Compound, Symmetry, Case, Functional, Work function [eV]
tetragonal Au4 La1 (0 0 1) surface, No. 139, 7.2-Å-thick slab, HSE06, 3.7
orthorhombic Co1 Ge1 Si1 Ti1 (1 0 0) surface, No. 31, 7.6-Å-thick slab, r2SCAN+rVV10, 4.6
Heusler HfNi₂Al (1 1 0) surface, No. 225, 10.6-Å-thick slab, HSE12s+SOC, 4.1
tetragonal Ge1 Ir1 Pd1 (1 0 0) surface, No. 129, 9.6-Å-thick slab, PBEsol, 5.0